MACE-MPA-0 (machine-learned potential) predicts that ZnO (zinc(II) oxide) (+0.75% (0001) biaxial strain) has an E_strained − E_unstrained of 0.918 meV/atom and an average of the two in-plane principal stresses (tension taken as positive) of 1.565 GPa.

DFT (PBEsol) gives NbCoNiSi2 (space group I-4m2) a volume of 12.6 Å^3/atom.